According to r²SCAN, Sc2W2C3 (C2/m) has a 3d-projected local density of states at the Fermi level per eV per scandium atom of 0.28, a 5d-projected local density of states at the Fermi level per eV per tungsten atom of 0.47 and a 2p-projected local density of states at the Fermi level per eV per carbon atom of 0.12.

According to r2SCAN+rVV10, Cs2CuAmCl6 (Fm-3m, cubic) has a 3d-projected local density of states at the Fermi level per eV per copper atom of 0.96, a 6d-projected local density of states at the Fermi level per eV per americium atom of 0.015, a 5f-projected local density of states at the Fermi level per eV per americium atom of 2.25 and a 3p-projected local density of states at the Fermi level per eV per chlorine atom of 0.10.

According to r2SCAN+rVV10, Zr2BiTe (P2_1/c, monoclinic) has a 4d-projected local density of states at the Fermi level per eV per zirconium atom of 1.02, a 6s-projected local density of states at the Fermi level per eV per bismuth atom of 0.008, a 6p-projected local density of states at the Fermi level per eV per bismuth atom of 0.18, a 5s-projected local density of states at the Fermi level per eV per tellurium atom of 0.007 and a 5p-projected local density of states at the Fermi level per eV per tellurium atom of 0.085.

According to r2SCAN+rVV10, Ge5Te6 (C2/m) has a 4s-projected local density of states at the Fermi level per eV per germanium atom of 0.24, a 4p-projected local density of states at the Fermi level per eV per germanium atom of 0.13, a 5s-projected local density of states at the Fermi level per eV per tellurium atom of 0.013 and a 5p-projected local density of states at the Fermi level per eV per tellurium atom of 0.64.

According to r²SCAN, Ta3CrAl2C2 (P3m1, trigonal) has a 5d-projected local density of states at the Fermi level per eV per tantalum atom of 0.51, a 3d-projected local density of states at the Fermi level per eV per chromium atom of 0.67, a 3p-projected local density of states at the Fermi level per eV per aluminum atom of 0.12 and a 2p-projected local density of states at the Fermi level per eV per carbon atom of 0.063.

According to r²SCAN, V2RhPd2Pt (Pmc2_1, orthorhombic) has a 3d-projected local density of states at the Fermi level per eV per vanadium atom of 1.31, a 4d-projected local density of states at the Fermi level per eV per rhodium atom of 0.68, a 4d-projected local density of states at the Fermi level per eV per palladium atom of 0.35 and a 5d-projected local density of states at the Fermi level per eV per platinum atom of 0.39.

According to r²SCAN, CoNiRhPt (I-4m2, tetragonal) has a 3d-projected local density of states at the Fermi level per eV per cobalt atom of 0.67, a 3d-projected local density of states at the Fermi level per eV per nickel atom of 0.65, a 4d-projected local density of states at the Fermi level per eV per rhodium atom of 0.64 and a 5d-projected local density of states at the Fermi level per eV per platinum atom of 0.44.

At the r2SCAN+rVV10 level, Sb2Se (C2/m, monoclinic) shows a 5s-projected local density of states at the Fermi level per eV per antimony atom of 0.053, a 5p-projected local density of states at the Fermi level per eV per antimony atom of 0.32 and a 4p-projected local density of states at the Fermi level per eV per selenium atom of 0.14.

At the r²SCAN level, ZrPdZn2 (F-43m, cubic) shows a 4d-projected local density of states at the Fermi level per eV per zirconium atom of 0.98, a 4d-projected local density of states at the Fermi level per eV per palladium atom of 0.14 and a 3d-projected local density of states at the Fermi level per eV per zinc atom of 0.013.

At the r²SCAN level, ScZr5 (Cmmm, orthorhombic) shows a 3d-projected local density of states at the Fermi level per eV per scandium atom of 1.00 and a 4d-projected local density of states at the Fermi level per eV per zirconium atom of 1.32.

According to r²SCAN, Au6Ge2Sb (C2/m, monoclinic) has a 5d-projected local density of states at the Fermi level per eV per gold atom of 0.098, a 4s-projected local density of states at the Fermi level per eV per germanium atom of 0.079, a 4p-projected local density of states at the Fermi level per eV per germanium atom of 0.47, a 5s-projected local density of states at the Fermi level per eV per antimony atom of 0.044 and a 5p-projected local density of states at the Fermi level per eV per antimony atom of 0.56.

At the r²SCAN level, PtIn4 (I4/mmm, tetragonal) shows a 5d-projected local density of states at the Fermi level per eV per platinum atom of 0.19, a 5s-projected local density of states at the Fermi level per eV per indium atom of 0.062 and a 5p-projected local density of states at the Fermi level per eV per indium atom of 0.40.